Calculated properties

According to HSE, SnN<sub>2</sub> (space group Pa-3) has a calculated minimum vertical band gap of 2.630 eV.